Computed values

Calculations on Pt2 Sc2 Zr1 in No. 127 with r²SCAN yield a Re εr at 633 nm wavelength of -4.6 and an imaginary part of the dielectric constant at a wavelength of 633 nm of 19.
Calculations on Au4 In1 Mg1 Sc2 in No. 166 with r²SCAN yield an unscreened plasma frequency of 4.60 eV, a vF,rms of 6.04 ×10⁵ m/s, a ρ·λ of 15.3 ×10⁻¹⁶ Ω m², a ħω_p,min of 4.48 eV, a largest principal plasma frequency of 4.67 eV and a figure of merit ρλ along the optimal transport axis of 15.0 ×10⁻¹⁶ Ω m².